DFT results

Task: estimate the vdW-DF-cx result for trigonal Ti<sub>3</sub>Ta<sub>3</sub>C<sub>4</sub>Si<sub>2</sub> in P3m1.
Answer: density of states within about 0.4 eV of the Fermi level 0.358 states/eV per atom

Q: What does HSE06 hybrid DFT give for Ca2ZnNi2 in Immm?
A: The energy of formation is -0.19 eV/atom.

Task: estimate the r2SCAN meta-GGA result for tetragonal Nb<sub>2</sub>Mo<sub>3</sub> in I4/mmm.
Answer: resistivity times mean free path, ρλ (along c) 9.480 10⁻¹⁶ Ω m²

Q: What does DFT (PBEsol) give for RhZn2Al6 in P-62m?
A: The phonon-limited resistivity at 300 K is 19.8 μΩ cm.

Q: What does DFT (PBEsol) give for monoclinic ScGaN<sub>2</sub> in P2/m (biaxial ε<sub>∥</sub> = -2.4%, (100) plane) (remark: without LO-TO splitting)?
A: The top optical phonon is 711 cm-1.

Task: estimate the r2SCAN meta-GGA result for rhombohedral Cd<sub>4</sub>S<sub>2</sub>SeTe in R3m (+0.75% [1-100] uniaxial strain).
Answer: lattice constant a 4.338 Å, lattice constant c 42.33 Å, density 5.231 g/cm³, mean distance to the nearest neighbour 2.606 Å, shortest distance from Cd to its first shell of neighbours 2.535 Å and longest distance from Cd to its first shell of neighbours 2.825 Å

Task: estimate the MACE-MPA-0 (machine-learned potential) result for Li2AcAlTeSe2S in P1.
Answer: bulk modulus 39 GPa

Task: estimate the DFT (PBEsol) result for tetragonal Ba<sub>2</sub>MgSe<sub>2</sub>I<sub>2</sub> in I4/mmm.
Answer: volume 33.2 Å³/atom